crystal, symmetry, theory, N(E) within ~0.4 eV of E_F [states/eV per atom], "energy of mixing ΔE_mix (reference states: PdAl and CoAl, both in space group Pm-3m) [meV/atom]"
trigonal CoPd2Al3, No. 164, DFT (LDA), 0.532, 70.65